Simulation summary

The etch step (*N)2(*NH)SiH + HF(g) + HF(g) → (*N)2SiHF···*NH2 + HF(g) (HF adding across the Si-N back bond (to *NH), with a second HF as the proton's relay) on β-Si3N4(0001) with 6.0 NH and 6.0 Si-H per nm² (periodic slab with a lateral area of 1.50 nm²) was studied in HSE06-D3(BJ)//r2SCAN+rVV10 (remark: not checked against measurements), where its co-adsorption energy of the two reactant molecules (negative if bound) equals -0.95 eV, its reaction energy from separated reactants to separated products equals 0.08 eV, its energy change on forming the adsorbed products from the separated reactants equals -0.41 eV and its desorption energy E_des of the volatile product equals 0.50 eV.
Within r2SCAN+rVV10 on rescaled r2SCAN geometries, a C interstitial (C_i) in NiSi2 (Fm-3m) (C at the most stable site, with 3 Si and 1 Ni neighbors, relative to diamond) (remark: not checked against measurements) is found to have a heat of solution without zero-point correction of 3.50 eV.
A Cl atom (in Cl4W; bonded to W, and to Cu of the surface; one of 3 alike) of the adsorbed product of the step WCl5 → WCl4* + Cl* on bare (111)-oriented copper surface (adsorption density 1.14 nm⁻²) was studied in RPBE ΔSCF on r2SCAN+rVV10 geometries (remark: its lab check passed, but had no case like this; may be in another magnetic state; the product may have lower forms), where its binding energy of the Cl 2p3/2 photoemission line (zero at the Fermi level, calibrated using one measured line) equals 198.38 eV.
Within r2SCAN, an In atom (bonded to 4 O and 1 H; to 5 O without the defect; 1.85 Å from the defect) at an O vacancy holding one H (charge -1; as H on metal; the missing O was bonded to 2 In, 1 Ga and 1 Zn; nearest metals In at 1.8 Å, Zn at 1.9 Å, Ga at 2.3 Å, In at 2.6 Å and Zn at 3.0 Å) in InGaZnO4 in the amorphous state (remark: not checked against measurements; a learned potential made the glass; it may ionize in a larger cell; metals trap two of the electrons, and in HSE06 such forms are almost never as stable as charge +1; without the cell's charged background, about 0.2 eV higher per unit of positive charge; with the core hole its sign may differ) is found to have an In 1s binding energy shift in the initial-state approximation, relative to the In mean in the pristine film of -0.58 eV and a defect-induced initial-state shift in the In 1s binding energy of the same atom of -0.17 eV.
A surface O atom (bonded to H and 2 La, and to Al of the adsorbate; 0.2 Å above the adsorbate-free surface's top heavy atom) beside the adsorbed product of the step O-AlCl2* + H2O → O-AlCl(OH)* + HCl (earlier: AlCl3 monomer binds at O-H and loses Cl as HCl) on hydroxyl-covered hexagonal La2O3(0001) bearing 10.0 OH groups per square nanometer (adsorption density 0.83 nm⁻²) was studied in r2SCAN ΔSCF on r2SCAN+rVV10 geometries (remark: its lab check passed, but had no case like this; one of several forms of this termination; the surface is metastable, as it has a lower form; the substrate's O line converged slowly; the product may have lower forms), where its initial-state contribution to the O 1s core-level shift relative to the substrate peak equals 1.94 eV.
Within HISS, Ca on Ga's site next to a vacancy of Ga in β-Ga2O3 (C2/m) (on the Ga site with 4 O neighbours at a mean 1.84 Å and the Ga site with 4 O neighbours at a mean 1.84 Å, net spin 4 μB at charge +2 and 3 μB at charge +1, in a metastable form at charge +1) (remark: it has rearranged away from the named sites; one charge is never the lowest (negative U); the same atoms are lower as another defect; the spin is unsure) is found to have a mass-weighted atomic displacement between the relaxed +2 and +1 charge states of 2.70 amu^½ Å and a maximum displacement of any atom between the q = +2 and q = +1 geometries of 0.19 Å.
An In atom (neighbours O at 2.10, 2.14, 2.14 and 2.18 Å; H at 1.90 Å; nearest metal Ga at 3.20 Å; 1.9 Å from the defect) at interstitial H (charge -1; as H on metal; nearest metals In at 1.9 Å, In at 2.1 Å, Ga at 2.8 Å, In at 3.0 Å and Ga at 3.0 Å) in amorphous In-Ga-Zn-O (In:Ga:Zn = 1:4:1) was studied in r2SCAN (remark: not checked against measurements; a learned potential made the glass; usually not the lowest form at this charge; without the cell's charged background, about 0.2 eV higher per unit of positive charge; with the core hole its sign may differ), where its In 1s binding energy shift in the initial-state approximation, relative to the In mean in the pristine film equals 0.34 eV and its defect-induced initial-state shift in the In 1s binding energy of the same atom equals -0.34 eV.
polar o-Hf0.5Zr0.5O2 co-doped on the cation sublattice with Ba (3.12%) and Ta (6.25%) (stress-free, one Zr15Hf14Ta2BaO64 SQS, homogeneous ferroelectric reversal along the tetragonal-mediated path) was studied in PBEsol (remark: not checked against measurements), where its polarisation switching barrier equals 50.5 meV per formula unit, its ΔE between final and initial polarization states, E_final − E_initial, with dopants kept on their original sites equals -7.2 meV per formula unit and its P_s along c (ΔP/2) equals 54.4 μC cm⁻².